Computed values

Lu₃ScGe₄ in Cm; r²SCAN; average nearest-neighbor distance around Sc (CN = 7): 2.925 Å; average nearest-neighbor distance around Lu (CN = 7): 2.934 Å
Sc2C3N6 in C2/m; r²SCAN; average nearest-neighbor distance around Sc (CN = 7): 2.293 Å
Y7ScO12 in Pm; r²SCAN; average nearest-neighbor distance around Sc (CN = 7): 2.316 Å; average nearest-neighbor distance around Y (CN = 7): 2.361 Å